Simulation summary

According to r2SCAN+rVV10//rev-vdW-DF2, the reaction Ru(chd)(CO)2* → Ru(CO)2* + chd* on Ru(10-15) (chd: 1,3-cyclohexadiene) (remark: this method puts whole depositions too far uphill) has a reaction energy (each species adsorbed separately) of -0.23 eV. According to r2SCAN+rVV10//rev-vdW-DF2, the reaction Al(CH3)3Br* + MoO2Br* → Al(CH3)2Br* + MoO2(CH3)Br* on Mo(111) (remark: this method puts whole depositions too far uphill) has a reaction energy (each species adsorbed separately) of -1.63 eV.